Computed values

compound	system	method	remark	EKS − E_CBM for the filled defect level, q = 0 [eV]
V_O in amorphous In-W-Zn-O (In:W:Zn = 3:1:2 at. ratio)	mean over sites	DD-PBE0	a learned potential made the glass; leaves out levels buried in the valence band, so may be too shallow; some of its traps are shallow in r2SCAN, and may ionise in a larger cell	-2.40
V_O in amorphous In-Ga-Sn-O (In:Ga:Sn = 4:1:1 at. ratio)	mean over 3 sites with 3 In + 1 Sn around the O site	hybrid DFT (HSE06)	a learned potential made the glass; probably too shallow; leaves out levels buried in the valence band; some of its traps are shallow in r2SCAN, and may ionise in a larger cell	-0.78